DFT results

Crystal	Symmetry	Functional	DOS at E<sub>F</sub> with SOC [per eV per atom]
ZrHf<sub>3</sub>As<sub>2</sub>P<sub>2</sub>	P3m1, #156	r²SCAN	0.24